First-principles data

r2SCAN run on Cu5In (P-62m), Sn substituting for In, 1 in 6 finished: N(E) within ~0.4 eV of E_F = 0.289 states/eV per atom
rev-vdW-DF2 run on HfSnS₂Te₂ (P3m1, no. 156), neutral Sn monovacancy (V_Sn) (next to 6 S), 36-atom supercell, referenced to the pure elements (remark: doubtful: it includes the strain energy of another functional's geometry) finished: formation energy E_f = 5.4 eV
HISS run on Co2Ni2GeSi3 (Fmm2) finished: calculated band gap = 0.0 eV
HSE06 run on TaW₂S₄Se₂, Sb-on-Ta substitution (Sb_Ta) in a sheet, sublattice concentration 1/5 (remark: doubtful) finished: E_vac − E_F = 5.3 eV
MS-B86bl run on Ni₂In₃ (P3̄m1, no. 164), Na-on-Ni substitution (Na_Ni), sublattice concentration 1/12 finished: N(E) within ~0.4 eV of E_F = 0.349 states/eV per atom
HSE06 run on Pd₃S (Cmcm, no. 63), Cd-on-Pd substitution (Cd_Pd) (10-fold site), sublattice concentration 1/24 finished: substitution energy = 0.3 eV
PBEsol run on Ag₂GeS₂Se (Cmc2₁, no. 36), (110) surface, film thickness 6.0 Å finished: E_vac − E_CBM = 4.2 eV
BLYP run on ScHfCu (I4mm), (110) surface, 11.1 Å film finished: E_vac − E_F = 2.5 eV
r2SCAN run on Y₃Au₂Ag₃ (P6̄2m, no. 189) finished: formation enthalpy = -0.6 eV per atom
PBEsol run on RuCuAl₄ (P4/mmm, no. 123), (101) surface, film thickness 13.4 Å (remark: doubtful: the k-mesh, or the interpolation on it, may be too coarse) finished: N(E) within ~0.2 eV of E_F = 0.491 states/eV per atom
r²SCAN+rVV10 run on Hf₃Zr₃CN₅ (Pmm2, no. 25), O-on-N substitution (O_N) (site 3 of 5), sublattice concentration 1/10 finished: N(E) within ~0.4 eV of E_F = 0.276 states/eV per atom
SOGGA run on HfRhCuZn (F4̄3m, no. 216) finished: N(E) within ~0.2 eV of E_F = 0.652 states/eV per atom, average band velocity magnitude at E_F = 4.632 10⁵ m/s
PBEsol run on indium orthovanadate, (001) surface slab, roughly 7 angstroms thick finished: a-axis length = 4.739 Å, lattice parameter b = 5.631 Å, average nearest-neighbor distance = 1.821 Å, thickness d from the bottommost to the topmost atom = 6.620 Å
HISS run on Mn₃Ga₄ (R3̄m, no. 166), neutral Ga-on-Mn antisite defect (Ga_Mn) (11-fold site), supercell of 28 atoms finished: N(E) within ~0.4 eV of E_F = 0.279 states/eV per atom, DOS spin polarization near E_F = -17.50 %, M_tot per cell = 39.31 Bohr magnetons, largest atomic spin magnetic moment = 3.876 Bohr magnetons
vdW-DF2 run on K3ReC4N4O2 (P-1), neutral O vacancy, 28-atom cell finished: M_tot per cell = 2 Bohr magnetons, largest atomic spin magnetic moment = 0.877 Bohr magnetons
HSE06 run on Hf2CN (P4/nmm), (110) surface, 11.4 Å film finished: calculated band gap = 0.0 eV
PBEsol run on Ca₅Pd₄Ag (P4/mmm, no. 123), (101) surface, film thickness 10.3 Å finished: E_surf = 1.2 J m-2
PBEsol run on Rh3Sn4 (C2/m) finished: volume = 20 A^3/atom
r²SCAN+rVV10+SOC run on Zr₂NiCu (P2₁/m, no. 11), (001) surface, film thickness 11.9 Å finished: N(E) within ~0.2 eV of E_F = 0.891 states/eV per atom
r2SCAN run on wolframite-type magnesium molybdate (remark: doubtful) finished: directionally averaged hole effective mass (harmonic mean) = 2.895 m₀
mBEEF run on MgGeNb2O8 (Cm), neutral O vacancy (site 4 of 8), 36-atom cell, from the pure elements (remark: doubtful: it includes the strain energy of another functional's geometry) finished: formation energy E_f = 6.1 eV
HSE06 run on TaAu₅ (P6̄2m, no. 189), (101̄0) surface, film thickness 4.3 Å finished: calculated band gap = 0.0 eV
PET-OMat-S (machine-learned potential) run on La3RhAl3Ge2 (P-62m) finished: formation enthalpy = -0.8 eV per atom
r2SCAN run on wurtzite gallium(III) nitride, vanadium-on-Ga substitution, sublattice concentration 1/24 finished: a-axis length = 3.188 Å, c-axis length = 5.184 Å, ⟨d_NN⟩ (dopant site, 4-fold coordination) = 1.980 Å, ΔV_atom/V_atom = 0.350 %
HSE06 run on Hf₃FeRh₂ (P4/mmm, no. 123) finished: calculated band gap = 0.0 eV
r2SCAN run on rorisite (CaFCl) (P4/nmm), under +1.2% of biaxial strain in the (001) plane finished: calculated largest spacing between adjacent energy levels near the Fermi level = 6.309 eV, calculated gap between the highest occupied and lowest unoccupied levels = 6.309 eV
r2SCAN run on Y₈Ge₅Te (I4̄, no. 82), Bi-on-Ge substitution (Bi_Ge) (site 1 of 2), sublattice concentration 1/10 finished: N(E) within ~0.4 eV of E_F = 0.708 states/eV per atom
PBEsol run on Mg₉La₁₆Y₂ (Cm, no. 8), distant dopant pair finished: N(E) within ~0.4 eV of E_F = 1.188 states/eV per atom, E_int of the pair (< 0 for attraction) = -0.021 eV
rev-vdW-DF2 run on Ti3Ta2NbRu6 (P-3m1), neutral Ta-on-Ru antisite (next to 4 Ta and 4 Ti), 36-atom cell, from the pure elements (remark: doubtful: it includes the strain energy of another functional's geometry) finished: formation energy E_f = 0.4 eV
DSH run on K₂SnTeO₆ (R3, no. 146) finished: calculated largest spacing between adjacent energy levels near the Fermi level = 6.428 eV, calculated gap between the highest occupied and lowest unoccupied levels = 6.428 eV
HSE06 run on ordered Fe₅Ga₀.₅Al₂.₅ (C2, no. 5), neutral Fe monovacancy (V_Fe) (11-fold site), 32-atom supercell, referenced to the pure elements (remark: doubtful: it includes the strain energy of another functional's geometry) finished: formation energy E_f = -1.2 eV
HSE06 run on BeCd₂SeTe₂ (Imm2, no. 44), (010) surface, film thickness 8.5 Å finished: E_vac − E_VBM = 5.5 eV